{"formula": "MgCu2HfTe4", "sg": "I-42m", "case": "-3% biaxial strain in the (001) plane", "xc": "HSE06", "calculated Eg [eV]": 1.54}
{"formula": "PbHgAu2Te4", "sg": "No. 121", "case": "on the lattice of Au2HgGeTe4", "xc": "PBEsol", "N(E) within ~0.2 eV of EF [states/eV per atom]": 0.297}
{"formula": "Al2Ir3V", "sg": "No. 123", "xc": "HSE06", "cell volume per atom [A^3/atom]": 13.4}
{"formula": "Ni2PtCoAl8", "sg": "No. 12", "xc": "r2SCAN-L", "E_form [eV per atom]": -0.42}
{"formula": "Ir4Bi4SeS3", "sg": "R3", "xc": "r2SCAN", "cell volume per atom [A^3/atom]": 20.1}
{"formula": "Hf2VPd2", "sg": "I4/mmm", "xc": "WC", "N(E) within ~0.4 eV of EF [states/eV per atom]": 0.748, "spin polarization around the Fermi energy [%]": -6.41, "maximum local spin moment [Bohr magnetons]": 1.832}
{"formula": "Fe2As2O7", "sg": "No. 12", "xc": "r2SCAN", "remark": "doubtful: it relaxed to a cell whose proportions differ from the given one's by over 8%", "frequency of the lowest Γ-point optical mode (negative values denote imaginary frequencies) [cm⁻¹]": -56.91}
{"formula": "ZnPb3S3Se", "sg": "No. 156", "xc": "r2SCAN", "remark": "without LO-TO splitting", "maximum zone-center phonon frequency (no LO-TO splitting) [cm⁻¹]": 294}